{"formula": "ScInO3", "sg": "R-3", "xc": "DFT-LDA", "unit cell dimension a [Å]": 5.361, "c lattice constant [Å]": 14.19, "ρ [g/cm³]": 5.860, "average nearest-neighbour interatomic distance [Å]": 2.053}
{"formula": "Ru11Co", "sg": "Pmm2", "xc": "DFT (PBE)", "D(E) averaged from about 0.4 eV below to about 0.4 eV above E_F [states/eV per atom]": 0.935, "near-E_F spin polarization [%]": -0.06}
{"formula": "Ag2CuSn", "sg": "Pm", "case": "ε_[010] = +1.6%, uniaxial", "xc": "DFT (PBEsol)", "D(E) averaged from about 0.4 eV below to about 0.4 eV above E_F [states/eV per atom]": 0.262}
{"formula": "RuNiAl2", "sg": "Fm-3m", "xc": "PET-MAD-S 1.6 (machine-learned potential)", "Hill-averaged shear modulus G_H [GPa]": 110.5, "Young's modulus E in the Hill approximation [GPa]": 276.6, "C11 [GPa]": 297.2, "C12 [GPa]": 129.4, "C44 [GPa]": 132.9, "Poisson's ratio ν_H in the Hill approximation": 0.251}